First-principles data

wurtzite AlN [P6_3mc], complex of a Zr substitutional on Al and an Y substitutional on Al, charge -1, spin 1, about Cs symmetry, nucleus: Al with 4 N at 1.86 to 1.94 Å, 3.31 Å from the atom with the most spin by PBEsol on HSE06 geometries (remark: sensitive to the k-mesh; the isotropic part lacks core polarization) -> a_iso(²⁷Al) 6.13 MHz, ²⁷Al anisotropic hyperfine constant b (A∥ = a + 2b) 0.34 MHz
α-Al2O3, complex of a Si substitutional on Al and a Cl substitutional on O, charge -1, spin 1/2, about C1 symmetry, nucleus: Al with 6 O at 1.87 to 2.21 Å, 2.48 Å from the atom with the most spin by r2SCAN on HSE06 geometries (remark: the isotropic part lacks core polarization) -> a_iso(²⁷Al) 90.5 MHz, ²⁷Al anisotropic hyperfine constant b (A∥ = a + 2b) 5.38 MHz